DFT results

Calculations on an O vacancy in amorphous In-Ga-Zn oxide (In:Ga:Zn = 1:1:2) (162-atom sample no. 1) with HSE06 (relaxed in HSE06) (remark: a learned potential made the glass; not checked against measurements; corrected for the glass's own relaxation) yield a long-range migration barrier from the deepest site (charge +2) of 1.36 eV.

Calculations on complex of one oxygen vacancy and 2 hydrogen atoms near the a-HfO<sub>2</sub>/a-InGaZn<sub>4</sub>O<sub>7</sub> interface (a-HfO<sub>2</sub> side of interface 1, d = 1.0 Å) with DFT-r2SCAN (remark: one site in one model; the defect moves or rebonds away from this site; a lower structure may be missing; a nearby site is lower; a lower state of another sort isn't counted; not checked against measurements) yield a binding energy (positive if bound) relative to 2 free H atoms (charge +2 before and after) of 3.76 eV.

Calculations on interstitial Mo in amorphous Zn<sub>2</sub>SiO<sub>4</sub> (q = +3 e, averaged over the simulation cells) with DFT-r2SCAN (remark: not checked against measurements; a learned potential made the glass; a saddle is unconfirmed) yield a barrier to migrate 10 Å from its lowest site of 4.10 eV.

Calculations on Ti<sub>Si</sub>–S<sub>C</sub> in 4H-silicon carbide (4H polytype, charge 0, C3v symmetry, atom: the defect's S, with 3 Si and 1 Ti as neighbours) with PBEsol at r²SCAN's lattice yield a single-atom (Einstein) wavenumber (stiffest axis, with all other atoms held) of 394 cm-1.

Calculations on O at the Σ9 symmetric tilt GB in bcc Mo with boundary plane (114) and tilt axis [1-10] (interstitial, 4.75 solute atoms/nm²) with r²SCAN + Landauer transport (remark: this method missed its lab check on pure metals' clean boundaries) yield a specific resistance added to the clean boundary's of 0.199 fΩ m², a specific resistance of 1.09 fΩ m², a mean electron reflection probability of 57.3 % and a Landauer conductance per area of 0.5256 ×10¹⁵ S/m².

With RPBE//rev-vdW-DF2, we obtain for SiCl<sub>2</sub>I<sub>2</sub>(ads) → SiCl<sub>2</sub>I(ads) + I(ads) on CoSi(100) with mixed Co/Si termination (remark: not checked against measurements; an adsorbed state has a lower form, perhaps behind a barrier) a reaction energy (each species adsorbed separately) of -1.46 eV.

With ωB97M-V/SMD//B3LYP-D4, we obtain for the second activated complex formed as HF splits the germanium–oxygen bond of GeF<sub>3</sub>-OGe(OH)<sub>3</sub> (a cluster mimicking GeO<sub>2</sub>) in aqueous solution (3 further explicit waters, etchant at 1 mol/L, associative path; at this point: Ge-O forms) a Ge-O Wiberg bond order (bond to the leaving group) of 0.71, an intrinsic atomic orbital charge on the central Ge of 1.89 e, an intrinsic atomic orbital charge on the leaving O of -0.93 e and a Ge-O Wiberg bond order (forming bond) of 0.06.

Calculations on the reaction NH2(surface) + HBr(g) → Br(surface) + NH3(g) on AlN(0001), with NH2 on three in four of the top Al atoms and NH3 on the rest, after replacing 6.0 NH2 per nm² by Br (1.00 nm² cell) with (RPA+rSE)@PBEsol//r²SCAN+rVV10 (remark: not checked against measurements; a rebuilt layer, which a real surface needn't reach; the polar slab has an unscreened field) yield a mean reaction energy (from zero up to this coverage) of -0.66 eV.

Calculations on the Ti vacancy on the Si/Ti-terminated (010) surface of FeB-type TiSi (unreconstructed) with DFT-r2SCAN (remark: this method missed its lab check on pure metals' adatoms; may include the magnetism of the slab's underside; uses lower magnetic states in which it wasn't relaxed; this ideal face wouldn't be stable in equilibrium) yield a migration barrier (along [001]) of 1.69 eV, an activation energy of diffusion, formation plus migration (along [001], stoichiometric crystal at 300 °C) of 2.17 eV, a migration barrier (across [001]) of 1.62 eV and an activation energy of diffusion, formation plus migration (across [001], stoichiometric crystal at 300 °C) of 2.11 eV.

Calculations on the reaction Hf(NH3)* + 4 F* → Hf vacancy + HfF4(NH3)(g) at a top Hf atom (originally bonded to 6 F) on HfF4(100) (1.52 nm² cell) with HSE06-D3(BJ)//r²SCAN+rVV10 (remark: not checked against measurements) yield a desorption energy of the etch product of 3.81 eV.

With RPBE//rev-vdW-DF2, we obtain for the reaction CH2NH2* → CH2NH* + H* on Co/Si-terminated CoSi2(110) an activation barrier from the adsorbed reactant of 0.86 eV.

With DD-r²SCAN, we obtain for Fe on Ga's site in β-Ga2O3 [C2/m] (in its lowest form at each charge) (remark: the supercell may bias an open shell's anisotropy; not checked against measurements) a lowest principal value of the elastic dipole (positive if it expands the crystal) (charge 0) of 2.1 eV, a middle principal value of the elastic dipole (positive if it expands the crystal) (charge 0) of 2.5 eV and a highest principal value of the elastic dipole (positive if it expands the crystal) (charge 0) of 2.5 eV.

With transition-state theory on rev-vdW-DF2//r²SCAN+rVV10, we obtain for the reaction O-H* + AlMe2Cl → O-AlMeCl* + CH4 (first ligand exchange) on silanol-terminated SiO<sub>2</sub>(101) in the α-cristobalite structure, α<sub>OH</sub> = 4.9 OH/nm² (single silanols only) (periodic surface cell, 1.63 nm²) (remark: r2SCAN+rVV10 missed its lab check on barriers) a log10 of the rate constant of crossing the barrier in s⁻¹ (from the adsorbed state, 100 °C) of 6.0, a log10 of the rate constant of crossing the barrier in s⁻¹ (from the adsorbed state, 200 °C) of 7.6, a log10 of the rate constant of crossing the barrier in s⁻¹ (from the adsorbed state, 300 °C) of 8.6 and a log10 of the rate constant of crossing the barrier in s⁻¹ (from the adsorbed state, 400 °C) of 9.3.

With optB88-vdW//rev-vdW-DF2, we obtain for the reaction Si2H6* → SiH3SiH2* + H* on Ir(111) precovered with 3.1 acac per nm² (1.61 nm² cell, acac: acetylacetonate) (remark: not checked against measurements; it may split as it lands; the layer rearranges into a lower form than its reference; the layer rearranges into a higher form than its reference, and a lower one may exist; the layer has a lower arrangement that the search missed; the search may have missed a lower arrangement of the layer) a reaction energy (each species adsorbed separately) of -1.12 eV.

With r²SCAN+rVV10, we obtain for the reaction Si-H* + SiHCl3 → Si-SiHCl2* + HCl (ligand exchange on a hydrogen-ended surface) on H-saturated Si(100)-(2×1) dimer surface, one H per dimer atom (periodic surface cell, 1.18 nm²) (remark: not checked against measurements) an adsorption energy before reaction (negative if bound) of -0.28 eV, a reaction energy (from the separated reactants to the separated products) of 0.60 eV, a reaction energy (from the separated reactants to the adsorbed products, before desorption) of 0.45 eV and a desorption energy of the gaseous product of 0.15 eV.

Calculations on the reaction N-Hf(NH2)2(NMe2)* + NH3 → N-Hf(NH2)3* + HNMe2 (co-reactant's ligand exchange; following N-H* + Hf(NMe2)4 → N-Hf(NMe2)3* + HNMe2 and then N-Hf(NMe2)3* + NH3 → N-Hf(NH2)(NMe2)2* + HNMe2 and then N-Hf(NH2)(NMe2)2* + NH3 → N-Hf(NH2)2(NMe2)* + HNMe2; the grafted Hf is bonded to one N, one NH and one NH2 of the surface) on β-phase Si<sub>3</sub>N<sub>4</sub>(0001) with surface group densities of 6.0 nm⁻² (NH<sub>2</sub>) and 6.0 nm⁻² (NH) (periodic surface cell, 1.50 nm²) with transition-state theory on RPBE//r²SCAN+rVV10 (remark: r2SCAN+rVV10 missed its lab check on barriers; the products lie above the transition state) yield a log10 of the rate constant of crossing the barrier in s⁻¹ (from the adsorbed state, 300 °C) of 7.7 and a log10 of the rate constant of crossing the barrier in s⁻¹ (from the adsorbed state, 400 °C) of 8.5.

Calculations on the stacking fault on (0 0 1) with displacement vector 1/4[1 1 0] in C54 TiSi2 (with a the shortest axis and c the longest) with DFT-r2SCAN yield a radius of the largest interstitial hole, to the nearest nucleus of 1.76 Å.

With rev-vdW-DF2//r²SCAN+rVV10, we obtain for the reaction imidazole → N2C3H3* + H* (by N-H scission) on bare (110) face of tungsten (simulation cell cross-section 1.13 nm²) (remark: r2SCAN+rVV10 missed its lab check on barriers) an activation barrier (from the adsorbed state) of 1.11 eV and a transition-state energy (relative to the separated reactants) of -1.38 eV.

With LAK + Boltzmann transport with a constant mean free path, we obtain for Ca<sub>2</sub>Pd<sub>3</sub>Ge [R-3m, No. 166] (r²SCAN geometry) (remark: not checked against measurements) a transverse orbital magnetoresistance Δρ/ρ (averaged over three axes, with field times mean free path at 100 T nm) of 2.8 %, a transverse orbital magnetoresistance Δρ/ρ (averaged over three axes, with field times mean free path at 1000 T nm) of 62 %, a longitudinal orbital magnetoresistance Δρ/ρ (averaged over three axes, with field times mean free path at 100 T nm) of 1.4 % and a longitudinal orbital magnetoresistance Δρ/ρ (averaged over three axes, with field times mean free path at 1000 T nm) of 27 %.

With PBEsol on r²SCAN+rVV10 geometries, we obtain for Y in place of Hf paired with a vacancy of O at the 180° domain wall on (010) in polar orthorhombic (Pca21) Hf0.5Zr0.5O2 (with the tetragonal pattern kept and the polar layers in register, cations ordered in planes that alternate along c, charge +1, defect at (0, 0, 0) and (-0.25, -0.25, 0.25) of the non-polar parent's cell, 3-fold O site, one defect per 53 Å² of wall) (remark: not checked against measurements; the wall slides freely from some places; uncorrected for its images' field, which can attract the wall) a binding energy to the wall (positive if they attract) of 1.127 eV.

Calculations on B2 TiOs [Pm-3m, No. 221] (r²SCAN geometry) with LAK yield a product ρλ of resistivity and mean free path (constant mean free path) of 26.8 ×10⁻¹⁶ Ω m².

With B2GP-PLYP-D3(BJ)//ωB97X-D3(BJ), we obtain for gaseous IrF(CO) (name: carbonylfluoroiridium) (remark: not checked against measurements) a vertical ionization energy of 10.28 eV, an adiabatic ionization energy of 9.81 eV, a vertical electron affinity of 3.09 eV, an adiabatic electron affinity of 3.27 eV and an anion vertical detachment energy of 3.39 eV.

With HSE06 (partly with r²SCAN force constants) + T-matrix and Boltzmann transport, we obtain for Hf<sub>Sn</sub> in rutile tin dioxide (defect charge q = 0, n<sub>def</sub> = 1 × 10^20 cm^-3, orientation-averaged) (remark: the same calculation in r2SCAN missed its lab check) a lattice thermal conductivity at 300 K (with only the defect's mass change) of 43.2 W/(m K) and a lattice thermal conductivity at 300 K (with only the defect's force-constant change) of 44.9 W/(m K).

Calculations on the gas-phase dissociative electron attachment e⁻ + Si(NMe2)(OH) → Si(OH)⁻ + NMe2 with CCSD(T)//ωB97X-D3(BJ) (remark: not checked against measurements) yield a thermochemical threshold energy at 0 K of 3.65 eV.

With PBE0-D3(BJ)//ωB97X-D3(BJ), we obtain for the electron-attachment-induced fragmentation of vapor-phase GaCl<sub>2</sub>I into GaCl<sub>2</sub>⁻ and neutral I (remark: not checked against measurements) a thermochemical threshold energy at 0 K of -0.08 eV.

With ωB97M-V//ωB97X-D3(BJ), we obtain for the reaction CoOF<sub>2</sub>(g) + e⁻ → CoF<sub>2</sub>⁺(g) + O(g) + 2e⁻ (remark: not checked against measurements; unsure, as CCSD(T) disagrees) a thermochemical threshold energy at 0 K of 12.66 eV.

Calculations on the reaction SrH* + F* → Sr vacancy + SrHF(g) at a top Sr atom (originally bonded to 7 F) on SrF<sub>2</sub>(111) facet (1.29 nm^2 surface supercell) with HSE06-D3(BJ)//r²SCAN+rVV10 (remark: not checked against measurements) yield a desorption energy of the etch product of 6.45 eV.

Calculations on a Ga atom (neighbours O at 1.87, 1.88, 1.91 and 2.08 Å; H at 1.77 Å; nearest metal In at 3.11 Å; 1.77 Å from the defect) at interstitial H (charge -1; as H on metal; nearest metals Ga at 1.8 Å, In at 1.8 Å, Zn at 2.9 Å, In at 3.0 Å and In at 3.3 Å) in non-crystalline In–Ga–Zn oxide with [In]:[Ga]:[Zn] = 3:1:2 with HSE06 ΔSCF on r²SCAN geometries (remark: not checked against measurements; a learned potential made the glass; usually not the lowest form at this charge; without the cell's charged background, about 0.2 eV higher per unit of positive charge) yield a core-level Ga 2p binding-energy shift (relative to its element's mean in the defect-free film) of 0.21 eV.

With ωB97X-D3(BJ), we obtain for gaseous SnMe2(OMe)2⁻ (doublet, anion of: dimethoxodimethyltin) a highest Hirshfeld spin population on one methyl ligand of 0.06 and a Hirshfeld spin population on each methoxo ligand of 0.16.

Calculations on cleavage of the InH<sub>2</sub>(NH<sub>3</sub>)–H bond in gas-phase InH<sub>3</sub>(NH<sub>3</sub>) with B2GP-PLYP-D3(BJ)//ωB97X-D3(BJ) (remark: not checked against measurements) yield a bond dissociation energy at 0 K of 3.09 eV.

With B3LYP-D4/C-PCM, we obtain for the first intermediate in the aqueous cleavage of the Si-O bond of SiF2-O in the ring SiF2O(SiH2O)4 (a cluster model of SiO2) by HF2⁻ (3 further explicit waters, etchant at 1 mol/L, associative path; at this point: adduct) a Si-O distance (bond to the leaving group) of 1.674 Å.

With PBE0-D3(BJ), we obtain for gaseous Mn(dmamp)2 (dmamp: 1-dimethylamino-2-methyl-2-propoxo) an energy of the quartet relative to the sextet of 67.8 kJ/mol.